the Zr-Ni-Al compound ZrNi2Al5 in I4/mmm, No. 139 (relaxed using the r2SCAN functional) was studied in PBEsol, where its mean Fermi velocity equals 5.80 ×10⁵ m/s. Within LDA, Ca and Hf co-doped wurtzite GaN (25% and 25% of cation sites, respectively) (cell relaxed to zero stress, single Ga24Ca12Hf12N48 SQS, all units switched together via the layered hexagonal phase) (remark: the same calculation in r2SCAN+rVV10 missed its lab check; real films switch at far lower fields) is found to have an intrinsic coercive field from the path's steepest slope (forward) of 10.1 MV/cm and an intrinsic coercive field from the path's steepest slope (backward) of 11.5 MV/cm. Within PBE0-D3(BJ)//ωB97X-D3(BJ), the Zn(CH3CH)(C2H5) + H2O abstraction channel of the gas-phase Zn(C2H5)2 + OH reaction is found to have a reaction enthalpy at 298 K of -94.7 kJ/mol. bond cleavage in SiH3Cl* giving SiH2Cl* + H* on Si-terminated C54-TiSi2(111) after preadsorption of 10.3 Cl atoms nm⁻² (cell cross-section 1.36 nm^2) was studied in harmonic transition-state theory on optB88-vdW//rev-vdW-DF2 (remark: the same calculation in rev-vdW-DF2 missed its lab check on clean surfaces' barriers; the surface itself rearranges; the layer rearranges into a lower form than its reference; the layer has a lower arrangement that the search missed; counts from the reactant's rearranged layer; the top may be too high, as its layer is in a higher form than the reactant's; may include a further rebuilding of the surface), where its log10 of the forward rate constant in s⁻¹ (200 °C) equals -3.6, its log10 of the forward rate constant in s⁻¹ (300 °C) equals -1.1 and its log10 of the forward rate constant in s⁻¹ (400 °C) equals 0.7.